Simulation summary

| Compound | Space group | System | Method | Remark | Result |
|---|---|---|---|---|---|
| Sc2IrCo | Fm-3m | neutral Sc vacancy, 32-atom cell | HISS | doubtful | total spin magnetic moment of the cell 4.117 Bohr magnetons |
| trigonal AlInAsSb | P3m1 | point defect Mg_In (next to 1 As and 3 Sb), site fraction 1/8 | BEEF-vdW | doubtful: the moment doesn't fit the electron count, so bands are partly filled on this k-mesh | total spin magnetic moment of the cell 0.665 Bohr magnetons; max. atomic spin moment ms 0.065 Bohr magnetons |
| orthorhombic Ta2O5 | Cmmm | point defect Ir_Ta, site fraction 1/8 | r²SCAN | - | total spin magnetic moment of the cell 2 Bohr magnetons |
| monoclinic Ga2In2BAs5 | Cm | point defect In_i^×, cell size N_atoms = 50 | GGA-PBEsol | doubtful | total spin magnetic moment of the cell 0.322 Bohr magnetons; max. atomic spin moment ms 0.016 Bohr magnetons |
| trigonal Al3GaIn2P6 | P3m1 | point defect V_Al^× (site 2 of 3), cell size N_atoms = 36 | r²SCAN | doubtful: the moment doesn't fit the electron count, so bands are partly filled on this k-mesh | total spin magnetic moment of the cell 1.762 Bohr magnetons; max. atomic spin moment ms 0.268 Bohr magnetons |
| monoclinic SiSSe | C2/m | point defect As_S, 25% As doping | rVV10 | - | total spin magnetic moment of the cell 1 Bohr magnetons; max. atomic spin moment ms 0.344 Bohr magnetons |
| tetragonal Cs2PoCl2Br4 | I4/mmm | point defect S_Br, site fraction 1/16 | vdW-DF-cx | - | total spin magnetic moment of the cell 1 Bohr magnetons; max. atomic spin moment ms 0.814 Bohr magnetons |
| orthorhombic AlIn6PAs6 | Imm2 | point defect V_In^× (site 1 of 3), cell size N_atoms = 28 | r²SCAN | - | total spin magnetic moment of the cell 0.926 Bohr magnetons; max. atomic spin moment ms 0.445 Bohr magnetons |
| rhombohedral Ni5Ba6O15 | R32 | point defect Lu_Ba (8-fold site), site fraction 1/6 | PBEsol+U | - | total spin magnetic moment of the cell 5 Bohr magnetons; max. atomic spin moment ms 1.950 Bohr magnetons |
| ZrGeO4 | I41/a | V substituting for Ge, 1 in 8 | TASK | - | total spin magnetic moment of the cell 0.998 Bohr magnetons; max. atomic spin moment ms 1.041 Bohr magnetons |
| tetragonal AlGaSrS4 | P4/nbm | point defect Hg_Al, site fraction 1/4 | TM | - | total spin magnetic moment of the cell 0.999 Bohr magnetons; max. atomic spin moment ms 0.114 Bohr magnetons |
| β-InSe | - | point defect W_In, site fraction 1/16 | rev-vdW-DF2 | doubtful: the moment doesn't fit the electron count, so bands are partly filled on this k-mesh | total spin magnetic moment of the cell 0.556 Bohr magnetons; max. atomic spin moment ms 0.361 Bohr magnetons |
| K2NiF4-type NiRb2F4 | - | point defect Al_Ni, site fraction 1/4 | GGA-PBEsol | doubtful: the moment doesn't fit the electron count, so bands are partly filled on this k-mesh | total spin magnetic moment of the cell 1.169 Bohr magnetons; max. atomic spin moment ms 1.513 Bohr magnetons |
| trigonal HgScRbF6 | P312 | point defect O_F, 16.7% O doping | r²SCAN | - | total spin magnetic moment of the cell 1 Bohr magnetons; max. atomic spin moment ms 0.876 Bohr magnetons |
| tetragonal Ta2NiO6 | P4_2/mnm | point defect Cr_Ni, site fraction 1/4 | EV93 | doubtful: the moment doesn't fit the electron count, so bands are partly filled on this k-mesh | total spin magnetic moment of the cell 8.311 Bohr magnetons; max. atomic spin moment ms 2.883 Bohr magnetons |
| natisite-type TiNa2GeO5 | - | point defect In_Ge, site fraction 1/4 | r²SCAN | - | total spin magnetic moment of the cell 1 Bohr magnetons; max. atomic spin moment ms 0.097 Bohr magnetons |